Calculated properties

* 4H-SiC (P63mc), P on Si's site next to interstitial O, 4H polytype, charge 0, spin 1/2, on the hexagonal site of Si, about Cs symmetry: DFT-HSE06 (remark: this charge is never the stable one) total spin population on the C atoms 0.34 electrons, total spin population on the O atoms 0.02 electrons, total spin population on the P atoms 0.30 electrons, total spin population on the Si atoms 0.34 electrons